DFT results

| formula | space group | case | functional | remark | surface energy γ [J/m^2] |
|---|---|---|---|---|---|
| Na2LiPSe4(100) | No. 82 | t_film = 14.2 Å | AM05 | doubtful: it includes the strain energy of another functional's geometry | 0.20 |
| BaRu2BP | I4mm | (100) surface, 8.0 Å film | r²SCAN | - | 1.68 |
| Cd5S3Se2(100) | No. 44 | t_film = 8.4 Å | HISS | doubtful: it includes the strain energy of another functional's geometry | 0.40 |
| thallium(I) chloride (TlCl) | No. 225 | (001) surface plane, t_film = 15.8 Å | MACE-MPA-0 (machine-learned potential) | - | 0.10 |
| Ca5Mg(11-20) | No. 187 | t_film = 3.8 Å | r²SCAN | - | 0.53 |
| La5Pt2(001) | No. 15 | t_film = 10.8 Å | SG4 | doubtful: it includes the strain energy of another functional's geometry | 0.99 |
| Mg3RhAg2(10-10) | No. 164 | t_film = 3.9 Å | r²SCAN | - | 1.11 |
| CsThS2F(010) | No. 11 | t_film = 8.4 Å | r²SCAN | - | 0.65 |
| V3W2Mo3(100) | No. 71 | t_film = 6.1 Å | AM05 | doubtful: it includes the strain energy of another functional's geometry | 3.83 |
| In3AlAs4(11-20) | No. 156 | t_film = 4.2 Å | r2SCAN+rVV10 | - | 0.58 |
| KAuTe2(100) | No. 127 | t_film = 8.0 Å | PBEsol | - | 0.14 |
| LaCuO3(100) | No. 14 | t_film = 12.8 Å | SevenNet-0 (machine-learned potential) | - | 0.62 |
| Al5P2As2Sb(010) | No. 8 | t_film = 4.0 Å | HSE06 | - | 0.63 |
| alpha2-trititanium aluminide(10-10) | - | t_film = 4.9 Å | PBEsol | - | 2.21 |
| Hg2Zn3S4Se(100) | No. 119 | t_film = 5.9 Å | PBEsol | - | 0.41 |
| CoNiInSb | P21 | (001) surface, 15.3 Å film | HSE06 | doubtful: it includes the strain energy of another functional's geometry | 0.65 |
| La2LuScO6(11-20) | No. 156 | t_film = 5.6 Å | SOGGA | doubtful: it includes the strain energy of another functional's geometry | 1.15 |
| NbRu3(0001) | No. 194 | t_film = 8.7 Å | SevenNet-l3i5 (machine-learned potential) | - | 1.84 |
| BaCa2Mg | P4/mmm | (110) surface, 5.5 Å film | r2SCAN+SOC | - | 0.43 |
| PtAu5(010) | No. 65 | t_film = 6.0 Å | r2SCAN+SOC | - | 1.19 |
| PtNiCu3(010) | No. 44 | t_film = 7.0 Å | HSE06 | doubtful: it includes the strain energy of another functional's geometry | 1.62 |
| RbICl(100) | No. 2 | t_film = 4.6 Å | r²SCAN | - | 0.17 |
| HfPd2Cu(100) | No. 139 | t_film = 9.8 Å | r²SCAN | - | 2.13 |
| RbKMgH4(100) | No. 107 | t_film = 10.1 Å | PET-MAD-S 1.6 (machine-learned potential) | - | 0.41 |